HISS run on NbMo4(010) surface (Fmmm), 4.5 Å film finished: work function = 4.62 eV
HSE06 run on ramsdellite titanium dioxide(100) surface (Pnma), 9.4 Å film finished: electron affinity = 4.70 eV; vs lab value: TiO2 (rutile, P42/mnm): electron affinity 4 eV
PET-OMat-S (machine-learned potential) run on In4Ga4P7As (P1), neutral In vacancy (V_In) (site 1 of 4), 32-atom cell, from the pure elements finished: formation energy = 3.59 eV
SevenNet-0+D3(BJ) (machine-learned potential) run on Ba3SrN2FBr (Pm) finished: shear modulus (Hill average) = 19.21 GPa, Young's modulus (Hill average) = 50.59 GPa, highest zone-centre vibration of the computed cell = 347.5 cm⁻¹, energy of mixing from Ba4N2FBr and Sr4N2FBr in the R-3m structure = 11.18 meV/atom, Poisson's ratio (Hill average) = 0.317, longitudinal speed of sound in a polycrystal = 3.707 km/s
WC run on LiCuAl2Se4 (I-42m), neutral Li vacancy, 32-atom cell, from the pure elements (remark: doubtful: it includes the strain energy of another functional's geometry) finished: formation energy = 2.42 eV
PBEsol run on TiFe2Rh (F-43m) finished: elastic constant C12 = 165.3 GPa, elastic constant C44 = 99.02 GPa, largest spin moment on one atom = 2.883 μB, Poisson's ratio (Hill average) = 0.320, longitudinal speed of sound in a polycrystal = 6.206 km/s, transverse speed of sound in a polycrystal = 3.192 km/s
rev-vdW-DF2 run on Pt2Al3 (P-3m1), Sc at the Pt position (Sc_Pt), 1 in 18 (remark: doubtful: it includes the strain energy of another functional's geometry) finished: substitution energy = 3.51 eV
HSE06 run on Ni2AuIn2 (P3m1), Cu at the Ni position (Cu_Ni) (next to 6 Au, 2 In and 3 Ni), 1 in 12 finished: density of states within about 0.4 eV of the Fermi level = 0.373 states/eV per atom
r²SCAN run on BaPd2Ge(11-20) surface (R-3m), 4.4 Å film finished: surface energy = 0.81 J/m²
HSE06+D3(BJ) run on Zr3NbTe8 (R-3m), free-standing 2D crystal, 2 layers (remark: doubtful) finished: density of states within about 0.2 eV of the Fermi level = 0.207 states/eV per atom
HSE06 run on LaNiCu2(001) surface (P-1), 12.0 Å film finished: work function = 3.71 eV
PBEsol run on Cr4VTe8 (P-3m1), Bi at the Te position (Bi_Te) (3-fold site), 1 in 16 finished: substitution energy = 1.14 eV
PBEsol run on scandium digermanide (C2/c), neutral Ge vacancy (V_Ge) (site 1 of 3), 48-atom cell, Ge-rich finished: formation energy = 1.45 eV
LDA run on VSn2 (P6422) finished: magnetic moment = 0.07 μB per atom
MACE-MPA-0 (machine-learned potential) run on Ti2VMoC4 (R3m) (remark: without LO-TO splitting) finished: highest zone-center phonon = 706 cm⁻¹
PBEsol run on ordered MoAs0.75P0.25 (Pm), Sb at the As position (Sb_As) (site 1 of 3), 1 in 12 finished: substitution energy = 1.22 eV